Computed values

gas-phase dissociation SiH2(nBu) → SiH2 + nBu / B2GP-PLYP-D3(BJ)//ωB97X-D3(BJ) (remark: not checked against measurements) / BDE at 0 K: 2.64 eV
wurtzite-structure ZnO containing 25 at.% sodium and 25 at.% gallium relative to total cations, fully relaxed, single Zn24Na12Ga12O48 SQS / r2SCAN+rVV10 (remark: not checked against measurements; the gap is narrow, which makes responses unsure) / longitudinal wave velocity along the c axis at constant electric displacement: 5.96 km s⁻¹
bismuth at the coincidence-lattice interface of copper (111) with the nitrogen-terminated (0001) face of WC-type TaN, solute coverage 1 atom per 0.66 nm², 4:3 coincidence cell, 30° rotation, TaN strained -0.6% and -0.6% / r²SCAN (remark: not checked against measurements; an idealized interface, with no sites tried inside the TaN; the fracture surfaces are metastable) / fracture-surface segregation energy of a solute in Cu, from a bulk substitutional site to the Cu fracture surface, negative if bound: -2.78 eV
SiH2 precursor or reactant on a fluorinated α-Al2O3(0001) surface with 15.3 bridging fluorine atoms per nm², adsorbed as the whole molecule, 0.73 per square nanometre / HSE06-D3//r2SCAN+rVV10 (remark: not checked against measurements; at best metastable, as a reacted form is lower in r2SCAN+rVV10) / adsorption energy (negative if bound): -0.38 eV
NH3 adsorbed on Si-terminated IrSi(011) (axes b < a < c) / rev-vdW-DF2 / d(N_ads–Si_surf), shortest: 1.96 Å / nitrogen–hydrogen bond length in the adsorbate: 1.03 Å
Ni (Fm-3m), in shear on (111) along [11-2], other stresses relaxed / PBEsol / shortest interatomic distance d(Ni–Ni) at the highest stress for pairs that were neighbours before straining: 2.41 Å / maximum Ni-Ni distance at maximum stress among pairs that are neighbors at zero strain: 2.62 Å
gas-phase dissociative electron attachment e⁻ + SeH(NHMe) → SeH⁻ + NHMe / B2GP-PLYP-D3(BJ)//ωB97X-D3(BJ) (remark: not checked against measurements) / E_th (thermochemical, 0 K): 0.09 eV
amorphous Ga-Zn oxide (Ga:Zn = 1:2), Ga atom (bonded to 4 O at 1.80 to 1.88 Å), defect-free, quenched sample 2 / LAK on r2SCAN geometries (remark: such values missed their lab check; a learned potential made the glass) / ⁷¹Ga quadrupole coupling C_Q (eQV_zz/h): -15.0 MHz
gas-phase dissociative electron attachment e⁻ + In(OMe)2 → In(OMe)⁻ + OCH3 / ωB97M-V//ωB97X-D3(BJ) (remark: not checked against measurements) / E_th (thermochemical, 0 K): 0.95 eV
Ir(111), with a quarter layer of O in fcc hollows (2×2), C atom (in C10H9Ru; bonded to H, 2 C and Ru; one of 9 alike) of the adsorbed product of the step RuCp2 → C10H9Ru* + H* (RuCp2 dissociates at a C-H bond of a ring), coverage 0.98 per nm² / PBEsol ΔSCF on r2SCAN+rVV10 geometries (remark: its lab check passed, but had no case like this; the product may have lower forms) / C 1s core-electron binding energy (CEBE) from E_F on a scale anchored to one measured line: 284.46 eV
monoclinic gallium sesquioxide, point defect Au_i, dopant-favourable growth limit, μ_Au − μ_Au(elemental) = 0 eV / r2SCAN with HSE06 band edges (remark: a lower state may be missing; not checked against measurements) / formation energy E_f of the defect with charge +2 for a Fermi level at the top of the valence band: 1.06 eV / formation energy E_f of the defect with charge +1 for a Fermi level at the top of the valence band: 2.05 eV / formation energy with the Fermi level at midgap: 4.15 eV
the gas-phase dissociation GaMe(vinyl)⁺ → Ga(vinyl)⁺ + CH3 / ωB97M-V//ωB97X-D3(BJ) (remark: not checked against measurements) / 0 K dissociation energy: 3.30 eV
amorphous In-Ga-Zn-O (In:Ga:Zn = 10:1:1), In atom (with a share of the trapped electrons; neighbours O at 2.10, 2.15 and 2.15 Å; nearest metal In at 2.74 Å; 2.76 Å from the defect) at interstitial H (charge -1; as a hydroxyl; nearest metals In at 2.6 Å, Zn at 2.6 Å, In at 2.7 Å, In at 2.8 Å and Zn at 2.9 Å) / r²SCAN (remark: not checked against measurements; a learned potential made the glass; it may ionize in a larger cell; metals trap two of the electrons, and in HSE06 such forms are almost never as stable as charge +1; without the cell's charged background, about 0.2 eV higher per unit of positive charge; with the core hole its sign may differ) / initial-state In 1s binding energy relative to the average for indium in the defect-free film: 0.23 eV / In 1s binding energy shift in the initial-state approximation, relative to the same atom without the defect: 0.09 eV
methylated amorphous SiO2 (a model of SiOCH), with 2.8 Si-CH3 and 1.4 OH per nm², BCl3 adsorbed, 1.45 nm² cell / rev-vdW-DF2//r2SCAN+rVV10 (remark: not checked against measurements; one patch of a glass that a learned potential made; the slab may have a lower form) / molecular adsorption energy (negative if bound): -0.32 eV
a parallel bilayer of WSi2N4 sliding from AbBcBbA BcCaCcB to AbBcBbA CaAbAaC stacking, sites lettered from the bottom, anions in capitals / LDA (remark: not checked against measurements) / monolayer (1L) 2D stiffness C11: 579.2 N/m / monolayer (1L) 2D stiffness C12: 169.4 N/m
mono-H-terminated Si(100)-(2×1) (one H bonded to each dimer atom), etch step (*Ge)2(*SiH)SiH + HCl(g) → (*Ge)2SiHCl + *SiH2 (HCl breaking the Si-Si dimer bond; Ge in place of two of the site's Si neighbours), surface area of 1.18 nm² per cell / RPBE//r2SCAN+rVV10 (remark: not checked against measurements) / binding energy of the reactant on the surface before reaction (negative if bound): 0.08 eV / reaction energy relative to the separated reactants: -0.46 eV
amorphous In-Ga-Zn-O (In:Ga:Zn = 5:1:6), O atom (bonded to 1 In, 1 Ga and 2 Zn; 2.64 Å from the defect) at an O vacancy holding one H (charge -1; as H on metal; the missing O was bonded to 1 In, 1 Ga and 2 Zn; nearest metals Zn at 1.9 Å, Ga at 1.9 Å, In at 2.2 Å, Zn at 2.3 Å and Zn at 3.4 Å) / HSE06 on r2SCAN geometries (remark: such values missed their lab check; a learned potential made the glass; it may ionize in a larger cell; metals trap two of the electrons, and in HSE06 such forms are almost never as stable as charge +1) / ¹⁷O QCC (C_Q): -2.81 MHz
polar orthorhombic (Pca21) HfO2 with Ca on 3.12% of the cation sites and compensating vacancies on 1.56% of the O sites, clamped to the polar phase's (111) plane at +1% biaxial strain, in its own lowest orientation, one quasi-random Hf31CaO63 cell / r2SCAN+rVV10 / cell volume normalised by the number of cation sites: 33.67 Å3 / mean biaxial stress (tension positive): 3.7 GPa
cubic boron monoarsenide, point defect Na_i, +1 charge state, excluding phonon scattering by free carriers / r2SCAN + T-matrix and Boltzmann transport (remark: this method missed its lab check on dopants that give free carriers) / κ_L at room temperature with 1 × 10¹⁷ defects/cm³: 1420 W/mK / κ_L at room temperature with 1 × 10¹⁸ defects/cm³: 1190 W/mK / phonon contribution to the thermal conductivity at room temperature with 1 × 10¹⁹ defects per cm³: 546 W/mK / κ_ph (T = 300 K, N_def = 1 × 10²⁰ cm⁻³): 174 W/mK / lattice thermal conductivity at room temperature for a defect concentration of 1 × 10²¹ cm⁻³: 72.2 W/mK
single Ga atom on freestanding 1H-NbS2 monolayer with one S vacancy in the top S layer / RPBE on rev-vdW-DF2 geometries (remark: not checked against measurements) / crossing barrier from the upper face to the lower face, with the landed adatom as initial state: 3.11 eV / through-sheet diffusion barrier from below, starting at the landing site: 3.40 eV
2H-tungsten(IV) selenide, point defect Nb_W / r2SCAN+rVV10 with HSE06 band edges (remark: this method missed its lab check) / highest stable defect charge state: 0.00 e / lowest stable charge state q: -1 e
amorphous Si3N4 with 4.3 NH2 and 4.3 NH per 100 Å² of surface, reaction N-[C4H8O]* + Hf(NMe2)4 → N-Hf(NMe2)3* + [C4H8O]NMe2* (Hf(NMe2)4 = tetrakis(dimethylamido)hafnium) at a full inhibitor layer of butanal (bound by butanal → C4H8O*; 0.9 per nm²), 1.16 nm² supercell, gas pressure 10 Pa / transition-state theory on HSE06-D3(BJ)//r2SCAN+rVV10 (remark: not checked against measurements; its edge-sharing tetrahedra may be unusually reactive; one patch of a glass that a learned potential made; the slab has a lower form; with estimated vibrations) / log10 of the first-order rate constant for reaction of the adsorbed species, in s⁻¹, at 250 °C: -12.5
amorphous In-Ga-O with In:Ga = 2:1, In atom (bonded to 6 O; 3.08 Å from the defect) at an O vacancy holding one H (charge +1; as H on metal; the missing O was bonded to 1 In and 2 Ga; nearest metals Ga at 2.1 Å, Ga at 2.5 Å, In at 3.1 Å, Ga at 3.2 Å and Ga at 3.6 Å) / HSE06 on r2SCAN geometries (remark: such values missed their lab check, which had only other elements; a learned potential made the glass) / ¹¹⁵In quadrupole coupling C_Q (eQV_zz/h): 284 MHz
O at the coincidence interface between Rh(111) and bcc Ta(110), 0.75 nm² of interface per solute atom, supercell with 6:5 surface cells, rotation angle 19.5°, in-plane strains in Ta of -0.4% and -2.4% / r²SCAN (remark: not checked against measurements; an idealized interface, with no sites tried inside the Ta; the host has moments that may be an artifact; the conductor would break within itself first) / E_seg^FS, interstitial solute from bulk Rh to the Rh fracture surface (negative = bound): -3.22 eV